Computed values

| Crystal | Space group | Method | Incompressibility [GPa] |
|---|---|---|---|
| Pt3Ta | Pmmn, No. 59 | r²SCAN | 284 |
| CdCu2S2SiTe2 | C2, No. 5 | r²SCAN+rVV10 | 69 |
| CrGaSe3 | Pnma, No. 62 | r²SCAN | 36 |
| LaAu3Si2 | Cmcm | r²SCAN | 117 |
| CdRbScTe3 | Cmcm, No. 63 | r²SCAN+rVV10 | 24 |
| Ca2Ni3O8 | C2/m, No. 12 | r²SCAN+rVV10 | 151 |
| palmierite-type Ba3O8V2 | - | r²SCAN | 79 |
| FeO4RhZn | Imma, No. 74 | r²SCAN+U | 193 |
| CGa3N3Si | Pmn21, No. 31 | r²SCAN | 205 |
| Fe3Pd5 | Cmmm, No. 65 | r²SCAN | 180 |
| Nb12O29 | C2/m, No. 12 | r²SCAN | 169 |
| Ge2Te3 | Cc, No. 9 | r²SCAN+rVV10 | 17 |
| CrO4Sb | Cmmm, No. 65 | r²SCAN+U | 222 |
| Ba3Sn2 | P4/mbm, No. 127 | r²SCAN+rVV10 | 25 |
| Sr2Mn(CO3)F5 | P21/c | r²SCAN+U | 55 |
| Na3O15Si6Y | C2/m, No. 12 | r²SCAN | 72 |